With r2SCAN+rVV10, we obtain for Cl6 Cu1 Rb2 Sb1 (Fm-3m) an energy above the convex hull of 19 meV atom⁻¹, a cohesive energy of 3.16 eV atom⁻¹, a density of 3.54 g/cm3 and a DFT+SOC formation energy of -1.506 eV atom⁻¹.